Mg3TaIr4 (Im-3m), spin-orbit: if heavy by the Boltzmann equation for a metal (on r²SCAN's electron-phonon coupling, with PBEsol's spin-orbit correction) => resistivity due to electron-phonon scattering at 300 K 7.02 μΩ-cm, r2SCAN electron-phonon resistivity at 300 K in the lowest-resistivity direction, including any SOC correction 7.02 μΩ-cm, r2SCAN electrical resistivity anisotropy ratio (max/min, including any SOC correction) 1.00, electron mean free path λ at 300 K (r2SCAN, with any SOC correction) 26.5 nm, r2SCAN Drude scattering time τ of electrons at 300 K, including any SOC correction 29.3 fs, line resistivity at 8 nm linewidth and 300 K (square cross-section, r2SCAN with any spin-orbit coupling correction) 12.2 μΩ-cm
MnFe2Co4Ge (I4/mmm) by phonons alone in PBEsol, with the spins held in order, at 300 K => resistivity due to electron-phonon scattering at 300 K 9.41 μΩ-cm, electron MFP for e-ph scattering ℓe-ph(300 K) 22.5 nm
ZrNb2C3 (P-3m1), spin-orbit: if heavy by phonons alone in r²SCAN, at 300 K => resistivity due to electron-phonon scattering at 300 K 27.73 μΩ-cm, electron mean free path λ at 300 K (r2SCAN, with any SOC correction) 4.4 nm
Sc2O (Fd-3m), spin-orbit: if heavy by phonons alone in r²SCAN, at 300 K => resistivity due to electron-phonon scattering at 300 K 79.91 μΩ-cm, electron mean free path at 300 K 5.5 nm